DFT-HSE06 run on stack of pseudomorphic Si on Si0.75Ge0.25(001), interface #2 (remark: not checked against measurements) finished: conduction band offset (CBM of Si less that of Si0.75Ge0.25) = -0.19 eV
TASK run on stack of pseudomorphic Ge on Si0.25Ge0.75(001), interface #2 (remark: not checked against measurements) finished: conduction band offset (CBM of Si0.25Ge0.75 less that of Ge) = -0.13 eV